Calculated properties

bare β-Si3N4(0001), band of the rock of CH3 bonded to N (the 2nd highest in wavenumber of 3 such; 2 modes per cell) at the reacting site after the step SiMe3(NMe2) → SiMe3* + NMe2*, 1.5 nm² cell by r²SCAN+rVV10 (remark: such values missed their lab check in r2SCAN+rVV10; the product may have lower forms) → harmonic band position averaged over modes with intensities as weights 1146 cm⁻¹, ν̃_harm with H replaced by ²H 904 cm⁻¹
uncoated θ-TaN(0001) whose outermost layer is Ta, ordered monolayer of the amine C4H11N (R-NH2 → RNH2*, R = butyl) by rev-vdW-DF2 (remark: not checked against measurements; the uncoated surface has a lower, rebuilt form; a small difference, which magnifies errors) → energy change per molecule added on taking the packing density from 3.84 to 4.48 per nm² (negative if energy is released) -1.3 eV, energy change per molecule added on taking the packing density from 4.48 to 5.38 per nm² (negative if energy is released) -0.8 eV
amorphous SiO2 with 4.1 OH per nm², reaction O-H* + O-Ti(OEt)3* → (O)2Ti(OEt)2* + EtOH (later ligand exchange; following O-H* + Ti(OEt)4 → O-Ti(OEt)3* + EtOH; the grafted Ti is bonded to one O of the surface), 1.45 nm² cell by rev-vdW-DF2//r²SCAN+rVV10 (remark: not checked against measurements; one patch of a glass that a learned potential made) → reaction energy to the infinitely separated products, at the most favorable site found 0.89 eV
adsorbate-free α-Al2O3(0001), gain peak (mostly the symmetric C-H stretch of CH3 bonded to N) in the infrared difference spectrum (after less before, reacting groups only, field normal to the surface, 20 cm-1 line width) of the step SiMe2(NMe2)2 → SiMe2(NMe2)* + NMe2*, 1.4 nm² surface cell by r²SCAN+rVV10 (remark: not checked against measurements; other bonds also changed, which the equation doesn't show; the product may have lower forms) → increase in IIR per cell, reported as one line of the same peak amplitude 26 km/mol
perovskite-phase LaLuO3, biaxially strained (111) film, ε = +2%, space group P21/c, pseudo-cubic frame with a ≤ b ≤ c by GGA-PBEsol (remark: the same calculation in PBEsol on the r2SCAN+rVV10 structure missed its lab check) → a-axis high-frequency permittivity ε∞ 4.70, ε∞ along b 4.70, optical permittivity ε∞ along c 4.49
reactant complex of the gas-phase oxidative addition IrCp + HI → IrHCpI, triplet state by ωB97X-D3(BJ) → entropy minus the summed entropies of the isolated reactants, all at 1 bar and 298 K -141.0 J/(mol K), Hirshfeld group charge Q of the atoms originating from the first reactant -0.20 e, integrated spin density on the atoms of reactant 1 1.88
the reaction WCl5* → WCl4* + Cl* on Si-terminated tetragonal WSi2(112) precovered with 7.2 H per nm², 1.24 nm² cell by r²SCAN+rVV10//rev-vdW-DF2 (remark: the same calculation in rev-vdW-DF2 missed its lab check on clean surfaces' barriers; the layer rearranges into a higher form than its reference, and a lower one may exist; the surface itself rearranges) → forward barrier Ea,fwd, referenced to the adsorbed reactant 0.74 eV
hydroxylated monoclinic ZrO2 (-111) facet with 4.5 μ-OH groups per nm², intact adsorbed MgCp2, adsorbed at a surface density of 0.75 × 10¹⁴ per cm² by r²SCAN on r²SCAN+rVV10 geometries (remark: partly dissociated, with a bond stretched by over 18%; a bond of the surface opens) → adsorbate-induced vacuum level shift relative to the adsorbate-free surface 0.56 eV
homogeneous gas reaction in which WH3Br2 and AlH3 swap ligands to yield WH4Br and AlH2Br by CCSD(T)//ωB97X-D3(BJ) (remark: not checked against measurements; strong spin-orbit coupling is left out) → enthalpy change from reactants to products at 298 K 0.7 kJ/mol
As dangling-bond defect (two Ga back bonds) in the near-interface region of the Al2O3/GaAs(001) stack with As-terminated GaAs, 0.7 Å into the GaAs from interface 1, the upper As-terminated (001) face of GaAs against Al2O3, total charge 0, reaction: among the atoms of As-H + HF, a step that breaks As-H and F-H and forms As-As and H-H by HSE (remark: one path at one site in one model; not checked against measurements) → ΔE of the final state (reference: passivated site alone at q = 0 and free HF) -1.40 eV
wurtzite aluminum nitride, substitutional Re on the Al site (Re_Al), μ_tot(q = 0) = 4 μB, μ_tot(q = -1) = 5 μB, q = 0 in a metastable atomic configuration by r²SCAN (remark: such values missed their lab check) → emission FWHM at 0 K for hole capture in charge state -1 0.45 eV
In-Ga-Zn oxide (amorphous, 10:1:1 metal atomic ratio), O atom (bonded to 3 In and 1 Zn at 1.99 to 2.29 Å), non-defective cell, melt-quench realization 6 by HSE06 on r²SCAN geometries (remark: such values missed their lab check; a learned potential made the glass) → ¹⁷O quadrupolar coupling constant C_Q 2.25 MHz
bare (111)-oriented copper surface, surface Cu atom (bonded to 9 Cu, and to Sb of the adsorbate; level with the adsorbate-free surface's top heavy atom; one of 2 alike) beside intact adsorbed Sb(NMe2)3, adsorbed at a surface density of 1.14 × 10¹⁴ per cm² by r²SCAN ΔSCF on r²SCAN+rVV10 geometries (remark: its lab check passed, but had no case like this) → Cu 2p3/2 BE (vs. EF, one-point calibration to experiment) 932.78 eV, ΔBE(Cu 2p3/2) vs. the substrate peak -0.02 eV, ΔBE_initial(Cu 2p3/2) vs. substrate peak -0.14 eV, ΔBE_final(Cu 2p3/2) vs. substrate peak 0.12 eV
an O vacancy holding one H in amorphous In2O3 (in cells of 150 atoms) by r²SCAN (remark: a learned potential made the glass; not checked against measurements; in r2SCAN it would probably ionise first at most sites) → standard deviation over sites of the lowest single-hop migration barrier for H moving between metal atoms, charge state +1 0.51 eV
amorphous indium gallium oxide with an atomic In:Ga ratio of 1:2, In atom (bonded to 6 O; 3.97 Å from the defect) at an O vacancy holding two H (charge +2; as one H on metal and a hydroxyl; the missing O was bonded to 3 Ga; nearest metals Ga at 1.8 Å, Ga at 2.3 Å, Ga at 2.7 Å, Ga at 3.0 Å and Ga at 3.0 Å) by LAK on r²SCAN geometries (remark: such values missed their lab check, which had only other elements; a learned potential made the glass) → ¹¹⁵In nuclear quadrupole coupling constant (C_Q) 151 MHz
the reaction CH3CH2I* → C2H5* + I* on Ir(111) precovered with 7.8 Cl per nm², 1.03 nm² cell by rev-vdW-DF2 (remark: this method missed its lab check on clean surfaces' barriers; the barrier may be too high, as the path starts above the reactants' lowest state; the layer rearranges into a higher form than its reference, and a lower one may exist; the search may have missed a lower arrangement of the layer; a lower path, on which other bonds change too, may exist) → forward barrier Ea,fwd, referenced to the adsorbed reactant 1.65 eV, Ea,app (from the gas-phase reactant) 1.19 eV, difference in gas-referenced transition-state energy between the covered and clean surfaces (covered − clean) 2.15 eV